DFT results

When Y<sub>6</sub>PtSn<sub>2</sub> (P-62m) is calculated with r2SCAN, the magnetic polarization J is 0.15 T and the spin polarization at the Fermi level is 63 %.